We ran rev-vdW-DF2 on Rh(hfac)(CO)2 adsorbed on Rh(211) precovered with 5.6 Al per nm² (1.78 nm² cell, hfac: hexafluoroacetylacetonate) (remark: it may split as it lands) and found that its d_max(C-F) within the adsorbate is 1.36 Å.